crystal & space group & system & functional & ionization potential [eV] \\
\hline
LaHCl2 & R3m, #160 & 2D sheet, 1L & mTASK & 8.3 \\
MgCdZnSe3 & Imm2 & (010) surface, 4.2 Å film & HISS & 6.8 \\
(110) PtCaAs surface & Pmc21, #26 & t_film = 3.9 Å & vdW-DF2 & 2.7 \\
(100) Ga2BAs2Sb surface & Imm2, #44 & t_film = 5.8 Å & DFT-r2SCAN & 5.3 \\